We ran SevenNet-l3i5 (machine-learned potential) on N substituting for O (site 2 of 3) in huntite-type EuAl3B4O12 (1 in 24) and found that its substitution energy is 5.2 eV. We ran r²SCAN on strontium nickel germanide (SrNiGe2) (space group Cmcm) and found that its density of states within about 0.2 eV of the Fermi level is 0.484 states/eV per atom. We ran rVV10 on In substituting for Zr (site 1 of 2) in HfZr2TiSe8 (space group P3m1) (1 in 8) and found that its density of states within about 0.4 eV of the Fermi level is 0.260 states/eV per atom. We ran r²SCAN on a neutral Pt vacancy in a sheet of SnPt2O6 (27-atom cell) (remark: doubtful) and found that its electron affinity is 7.6 eV. We ran PBEsol on Cd substituting for Ir (next to 3 Ir and 7 Si) in iridium silicide (Ir4Si5) (space group P2_1/m) (1 in 16) and found that its density of states within about 0.4 eV of the Fermi level is 0.175 states/eV per atom. When a neutral Zn antisite on the Nb site in Nb-Pd-Zn compound Nb2Pd9Zn (space group P4/mmm) (24-atom cell) is calculated with r²SCAN, the mean outward shift of the defect site's first shell of neighbours is 0.006 Å and the largest shift of a host atom is 0.092 Å. When the (0 1 0) surface of Zr-Ti-Nb compound ZrTi3Nb3 (space group P2_1/m) (11.8 Å film) is calculated with MACE-MPA-0 (machine-learned potential), the surface energy is 1.7 J/m². When the (11-20) surface of indium aluminum nitride (In2AlN3) (space group P-3m1) (9.4 Å film) is calculated with SG4, the work function is 4.4 eV. When the (1 0 0) surface of calcium thallium bromide (CaTl2Br4) (space group C2/m) (12.2 Å film) is calculated with sX-LDA, the computed band gap is 3.9 eV. We ran r²SCAN on the (11-20) surface of Sr-Pt-Au compound Sr6Pt2Au (space group P-31m) (14.8 Å film) (remark: doubtful) and found that its density of states within about 0.2 eV of the Fermi level is 0.484 states/eV per atom. We ran r²SCAN on In substituting for Si (site 2 of 2) in Pt4Ni2GeSi2 (space group Pm) (1 in 8) and found that its density of states within about 0.4 eV of the Fermi level is 0.303 states/eV per atom. When InGeTe2 (space group R-3m) is calculated with PET-OMat-S (machine-learned potential), the volume is 29 Å³ per atom.